We ran r²SCAN+rVV10 on CuAlP₂S₆ (space group R3) and found that its avg. on-site spring constant k of Cu is 94 N/m, its avg. on-site spring constant k of Al is 121 N/m, its avg. on-site spring constant k of P is 374 N/m and its avg. on-site spring constant k of S is 166 N/m.
We ran DFT (r2SCAN) on K2TiSi3O9 (space group R3) and found that its largest electro-optic tensor element rij is 2.39 pm/V, its maximum n³r is 11.5 pm/V and its largest electro-optic n³r normalised to the permittivity along the field is 1.23 pm/V.
When BiMgIrO₆ (space group P-31c) is calculated with DFT (r2SCAN), the per-axis rms displacement of Bi atoms from equilibrium at 298 K is 0.075 Å, the per-axis rms displacement of Mg atoms from equilibrium at 298 K is 0.084 Å, the per-axis rms displacement of Ir atoms from equilibrium at 298 K is 0.058 Å and the per-axis rms displacement of O atoms from equilibrium at 298 K is 0.080 Å.
When Sr₂CaP₄ (space group Fdd2) is calculated with r²SCAN+rVV10 and r²SCAN, the elastic modulus c44 is 33.0 GPa, the elastic modulus c55 is 27.0 GPa and the elastic modulus c66 is 32.8 GPa.